Simulation summary

compound	space group	system	functional	result	measured
MnNaF$_3$	Pm$\bar{3}$m	-	DFT-PBEsol	density 3.226 g/cm³; mean distance to the nearest neighbour 2.225 Å; lattice constant a 4.110 Å; mean distance from the Na site to its 12 nearest neighbours 2.906 Å	MnNaF3 (Pnma): density 3.508 g/cm³ (X-ray density)
CsCl-type ZnEr	-	-1% axial strain in the [110] direction	DFT-PBEsol	density 9.014 g/cm³; mean distance to the nearest neighbour 3.021 Å; shortest distance from Er to its first shell of neighbours 3.021 Å; longest distance from Er to its first shell of neighbours 3.040 Å; mean transverse strain 0.216 %	-